Calculated properties

r2SCAN predicts that an In atom (bonded to 5 O; to 6 O without the defect; 3.62 Å from the defect) at interstitial H (charge -1; as a hydroxyl; nearest metals Zn at 2.3 Å, In at 2.4 Å, Zn at 2.4 Å, Zn at 2.5 Å and Zn at 2.8 Å) in am-InGaZnO4 (remark: not checked against measurements; a learned potential made the glass; it may ionize in a larger cell; metals trap two of the electrons, and in HSE06 such forms are almost never as stable as charge +1; includes a lasting rearrangement of the glass; without the cell's charged background, about 0.2 eV higher per unit of positive charge; with the core hole its sign may differ) has an initial-state In 1s binding-energy shift (relative to its element's mean in the defect-free film) of 0.03 eV and an initial-state In 1s binding-energy shift (relative to the same atom without the defect) of -0.10 eV. r2SCAN + T-matrix and Boltzmann transport predicts that Pb on the Si site (Pb(Si)) in 4H-CSi (4H, Si(h) site, neutral defects at 1×10²⁰ cm⁻³, directionally averaged) (remark: this method missed its lab check) has a lattice thermal conductivity at 300 K (with only the defect's mass change) of 134 W/(m K) and a lattice thermal conductivity at 300 K (with only the defect's force-constant change) of 317 W/(m K).